A neutral Ni-on-Ti antisite (site 2 of 2) in Ti2CoNiSi2 in Pmn21 (24-atom cell) was studied in DFT (PBEsol) (remark: doubtful: the average over energy may be far from the value at the Fermi level itself, and can even change the other way), where its density of states within about 0.4 eV of the Fermi level equals 0.787 states/eV per atom.
A substitutional Pt dopant in cubic ruthenium in Fm-3m (1 in 27) was studied in DFT (PBE), where its density of states within about 0.4 eV of the Fermi level equals 1.067 states/eV per atom.